| crystal | symmetry | method | result |
|---|---|---|---|
| SrSnTeO₆ | P312 | r²SCAN | pressure derivative of the band gap 45.2 meV/GPa; theoretical slope of Eg versus the natural logarithm of volume -3.98 eV; theoretical aV (lowest direct gap) -4.27 eV; bulk modulus 88.1 GPa |
| C14H18O8 | P21 | r2SCAN+rVV10 | me* (⊥ bc) 14 m₀; b-axis electron effective mass 26 m₀ |
| HfZr₆Zn | Pm3̄ | r²SCAN | Fermi-level DOS including spin-orbit effects 1.36 per eV per atom; cohesive energy including spin-orbit coupling 5.11 eV/atom |
| YZn₃Ga | I4mm | r²SCAN | modulus of rigidity 48.9 GPa; Young's modulus of elasticity 124 GPa; Poisson coefficient 0.26; crystal density 6.63 g/cm³; bulk modulus 87.1 GPa; universal anisotropy index (5G_V/GR + KV/KR − 6) 0.23 |